DFT results

Calculations on MgTaIr2 (I4/mmm) with r2SCAN meta-GGA yield a density of states within about 0.2 eV of the Fermi energy of 0.222 states/eV per atom, a Fermi velocity averaged over the Fermi surface of 8.026 10⁵ m/s, an orientationally averaged unscreened plasma frequency of 5.027 eV, an in-plane Drude plasma frequency of 1.555 eV, a Drude plasma energy ħω_p along the c axis of 8.425 eV and a mean ρ0 × λ over crystal directions of 16.22 10⁻¹⁶ Ω m². Calculations on ZnAl2Se2S2 (P2) with r²SCAN+D3(BJ) (remark: doubtful: it includes the strain energy of another functional's geometry) yield a ΔE_mix vs. P4̄2m ZnAl₂Se₄ and P4̄2m ZnAl₂S₄ of 5.923 meV per atom. With HISS, we obtain for Pd₇Ti (Fm3̄m) ((001) biaxial strain, ε = -1.5%) a V/N of 14.6 Å3/atom. Calculations on ordered Rb₀.₅K₀.₅TlBr₁.₅Cl₀.₅ (Pm) with DFT-LDA yield an average electron effective mass of 0.39 m_e.